Simulation summary

At the HSE06 hybrid DFT level, gold in an interstitial position (Auᵢ) in rutile magnesium fluoride (remark: the guest may have taken a host atom's site) shows a shortest Au–F bond length, q = +3 of 1.89 angstrom and a shortest Au–F bond length, q = +2 of 2.00 angstrom.